NbPt2 (No. 71), (001) surface, 16.9 Å film; DFT (PBEsol); γ_surf: 2.58 J/m^2